DFT results

Na$_{3}$Tl$_{2}$Br$_{5}$ in C2/m, (100) surface plane, t$_{film}$ = 6.3 Å | DFT (PBEsol) | calculated band gap E$_{g}$: 3.08 eV
RuCuAl2 in Fm-3m, (110) surface, 10.5 Å film | hybrid DFT (HSE06) | calculated band gap E$_{g}$: 0.00 eV
YRu$_{2}$CP in Cmcm, (100) surface plane, t$_{film}$ = 3.7 Å | DFT (r2SCAN) | calculated band gap E$_{g}$: 0.00 eV
HfVGa in P4/nmm, (100) surface plane, t$_{film}$ = 9.2 Å | HISS | calculated band gap E$_{g}$: 0.00 eV
Ru$_{2}$NiCu in P4/mmm, (110) surface plane, t$_{film}$ = 5.4 Å | DFT (r2SCAN) | calculated band gap E$_{g}$: 0.00 eV
Mn2Ge in P-62m | DFT (r2SCAN) | calculated band gap E$_{g}$: 0.00 eV
TaMoAs$_{4}$ in P2/m | hybrid DFT (HSE06) | calculated band gap E$_{g}$: 0.00 eV
Y$_{4}$AlSe$_{2}$ in Cmcm, (110) surface plane, t$_{film}$ = 7.6 Å | hybrid DFT (HSE06) | calculated band gap E$_{g}$: 0.00 eV
HfZrBiSb, thin (11$\bar{2}$0)-oriented layer, t ≈ 10 Å, outermost Bi atoms replaced with As | optB88-vdW | calculated band gap E$_{g}$: 0.00 eV
BaSrAgB$_{2}$S$_{6}$ in Cm | TM | calculated band gap E$_{g}$: 0.00 eV
Ba2Ca7Se3Te6 in Cm | r2SCAN0 | calculated band gap E$_{g}$: 3.20 eV
ZrCuGa in P-6m2, (11-20) surface, 10.4 Å film | HISS | calculated band gap E$_{g}$: 0.00 eV